* Ca4DyO(BO3)3 in Cm: DFT (r2SCAN) bulk modulus 110 GPa
* Ir2Se3 in R-3c: DFT (r2SCAN) bulk modulus 150 GPa
* La4ScMg3 in P4/mmm: DFT (r2SCAN) bulk modulus 35 GPa
* ScMgHfFe in P4mm: DFT (r2SCAN) bulk modulus 71 GPa